First-principles data

- BiNbO4 (bismuth niobate) [I41/a, tetragonal], (001) surface, 8.4 Å slab: vdW-DF3-opt2 ionization potential 7.32 eV